intermetallic VAgAl2 (P4/mmm)
functional: r2SCAN
real part of the dielectric constant at a wavelength of 633 nm: 2.1
imaginary part of the dielectric constant at a wavelength of 633 nm: 21

scandium niobium carbide ScNb2C3 (Pnma)
functional: r2SCAN
real part of the dielectric constant at a wavelength of 633 nm: 7.5
imaginary part of the dielectric constant at a wavelength of 633 nm: 13

intermetallic Sc3AgAu2 (P-3m1)
functional: r2SCAN
real part of the dielectric constant at a wavelength of 633 nm: -2.7
imaginary part of the dielectric constant at a wavelength of 633 nm: 5.9

Ag3TiS4 (I-42m)
functional: r2SCAN
real part of the dielectric constant at a wavelength of 633 nm: 7.6
imaginary part of the dielectric constant at a wavelength of 633 nm: 1.3

lanthanum rhodium zinc boride La2Rh5ZnB2 (P4/mbm)
functional: r2SCAN
real part of the dielectric constant at a wavelength of 633 nm: 3.8
imaginary part of the dielectric constant at a wavelength of 633 nm: 19

intermetallic Li3ZnGa (P2_1/m)
functional: r2SCAN
real part of the dielectric constant at a wavelength of 633 nm: -1.6
imaginary part of the dielectric constant at a wavelength of 633 nm: 8.8

intermetallic TaW5 (C2/m)
functional: r2SCAN
real part of the dielectric constant at a wavelength of 633 nm: 0.10
imaginary part of the dielectric constant at a wavelength of 633 nm: 25

PPd6Sb2 (P-62m)
functional: r2SCAN
real part of the dielectric constant at a wavelength of 633 nm: -3.6
imaginary part of the dielectric constant at a wavelength of 633 nm: 22

lanthanum iridium palladium silicide La3Ir2Pd2Si4 (Immm)
functional: r2SCAN
real part of the dielectric constant at a wavelength of 633 nm: 2.7
imaginary part of the dielectric constant at a wavelength of 633 nm: 13

Cu3Au2Al2 (C2/m)
functional: r2SCAN
real part of the dielectric constant at a wavelength of 633 nm: -10
imaginary part of the dielectric constant at a wavelength of 633 nm: 17

intermetallic Nb6PdPt (Pm-3)
functional: r2SCAN
real part of the dielectric constant at a wavelength of 633 nm: -6.0
imaginary part of the dielectric constant at a wavelength of 633 nm: 35

intermetallic Sr3La3Au4 (Amm2)
functional: r2SCAN
real part of the dielectric constant at a wavelength of 633 nm: -9.0
imaginary part of the dielectric constant at a wavelength of 633 nm: 13

intermetallic Hf2ZrZn3 (P4/mmm)
functional: r2SCAN
real part of the dielectric constant at a wavelength of 633 nm: 6.6
imaginary part of the dielectric constant at a wavelength of 633 nm: 27

intermetallic NiGa3 (Cmcm)
functional: r2SCAN
real part of the dielectric constant at a wavelength of 633 nm: -6.8
imaginary part of the dielectric constant at a wavelength of 633 nm: 37

MgIrPtZn (F-43m)
functional: r2SCAN
real part of the dielectric constant at a wavelength of 633 nm: -7.7
imaginary part of the dielectric constant at a wavelength of 633 nm: 19

intermetallic Ti3Pd2Pt3 (Immm)
functional: r2SCAN
real part of the dielectric constant at a wavelength of 633 nm: 9.0
imaginary part of the dielectric constant at a wavelength of 633 nm: 23

intermetallic BaGa3 (P6_3/mmc)
functional: r2SCAN
real part of the dielectric constant at a wavelength of 633 nm: -2.1
imaginary part of the dielectric constant at a wavelength of 633 nm: 12

BaMg2InSi (I4mm)
functional: r2SCAN
real part of the dielectric constant at a wavelength of 633 nm: 2.0
imaginary part of the dielectric constant at a wavelength of 633 nm: 20

intermetallic Ca3Bi4 (Cmcm)
functional: r2SCAN+rVV10
real part of the dielectric constant at a wavelength of 633 nm: 5.1
imaginary part of the dielectric constant at a wavelength of 633 nm: 18

scandium platinum silicide ScPt2Si2 (P4/nmm)
functional: r2SCAN
real part of the dielectric constant at a wavelength of 633 nm: 4.1
imaginary part of the dielectric constant at a wavelength of 633 nm: 17

Ba2Zn3Al5 (Ibam)
functional: r2SCAN
real part of the dielectric constant at a wavelength of 633 nm: -0.99
imaginary part of the dielectric constant at a wavelength of 633 nm: 22

SrCu4Ag (Cmmm)
functional: r2SCAN
real part of the dielectric constant at a wavelength of 633 nm: -9.8
imaginary part of the dielectric constant at a wavelength of 633 nm: 9.1

intermetallic Pt9AgZn2 (P4/mmm)
functional: r2SCAN
real part of the dielectric constant at a wavelength of 633 nm: -16
imaginary part of the dielectric constant at a wavelength of 633 nm: 22

intermetallic RuInSn2 (Cmcm)
functional: r2SCAN
real part of the dielectric constant at a wavelength of 633 nm: 13
imaginary part of the dielectric constant at a wavelength of 633 nm: 22